At the rev-vdW-DF2 level, Sn3GeS8 (P2/m) shows a mean S-site bond distance (CN = 3) of 2.555 Å.